{"formula": "fluorinated wurtzite ZnO(10-10), with 11.9 F per nm²", "case": "ligand transfer F* + GeCl4 → Cl* + GeFCl3, which hands Cl to a top Zn atom (originally bonded to 4 F and 1 O), 1.34 nm² cell", "xc": "r2SCAN+rVV10", "remark": "this method missed its lab check on barriers; a more strongly bound state lies off this path; the surface is metastable, as it has a lower form", "overall activation barrier including product desorption (maximum energy increase from any state to a subsequent one) [eV]": 0.51}
{"formula": "O diffusion toward the bulk at the W(100) surface", "case": "O areal density 1.2 nm⁻², from the energetically preferred site in the top 2.15 Å to that 2.15–4.3 Å below the surface", "xc": "RPBE on rescaled rev-vdW-DF2 geometries", "remark": "the same calculation in rev-vdW-DF2 missed its lab check", "overall classical barrier height (ZPE excluded) [eV]": 0.49}